## CsCl-type BaTe, under biaxial strain of -0.5% in the (001) plane
HSE results
computed band gap: 1.48 eV

## Ba$_2$SbBr (space group R-3m)
r²SCAN results
mean clamped-ion dielectric constant: 5.793
n$_∞$ (orientational average): 2.407

## tetragonal IrTi
HISS results
computed band gap: 0.00 eV
experimental value: IrTi (phase not stated): band gap 0 eV (a metal, no gap)

## AgZn (space group R-3m)
BEEF-vdW results
electronic density of states near the Fermi level (within about 0.2 eV): 0.287 states/eV per atom
mean carrier speed at the Fermi energy: 12.24 10⁵ m/s

## Sb$_2$S$_2$Se (space group R-3m), at 1.5 GPa
optPBE-vdW results
remark: without LO-TO splitting
highest Γ-point phonon frequency: 271 cm-1

## Ru$_2$W$_3$Ta (space group Cmmm)
HSE results
computed band gap: 0.00 eV

## HgCdSeTe (space group P3m1)
PET-OMat-S (machine-learned potential) results
elastic constant C$_{44}$: 12.10 GPa
Poisson's ratio from the Hill-averaged bulk and shear moduli: 0.337
polycrystalline longitudinal sound velocity: 2.935 km/s
transverse acoustic velocity v$_T$ in polycrystalline form: 1.456 km/s
Debye temperature from elastic constants: 150.9 K

## MgBaPO$_4$F (space group C2/c)
GGA-PBEsol results
m$_e$*: 0.45 mₑ

## monoclinic LiAlSe2O8 (space group C2/m)
r²SCAN+D3(BJ) results
remark: without LO-TO splitting
highest Γ-point phonon frequency: 1003 cm-1

## Pb$_3$W$_4$La$_2$SiC$_2$ (space group I4mm)
rev-vdW-DF2 results
atomic volume: 20.0 Å^3/atom

## Si4C3Ge (space group P-43m), at 1.5 GPa
LAK results
atomic volume: 12.8 Å^3/atom

## FeSeS (space group Pmn2$_1$)
revTPSS results
atomic volume: 14.8 Å^3/atom

## ZrAgAl (space group P-6m2), -0.75% uniaxial strain along [0001]
MACE-MPA-0 (machine-learned potential) results
atomic volume: 18.8 Å^3/atom

## monoclinic WO$_3$ (space group P2$_1$/c)
PET-MAD-S 1.6 (machine-learned potential) results
remark: doubtful: this method may have relaxed the cell to another structure than the given one; without LO-TO splitting
highest Γ-point phonon frequency: 1028 cm-1

## CdKCl$_2$Br (space group P4/mmm)
HSE results
computed band gap: 2.67 eV

## IrKSe$_2$ (space group R-3m)
PET-OMat-S+D3(BJ) (machine-learned potential) results
formation enthalpy: -0.64 eV atom⁻¹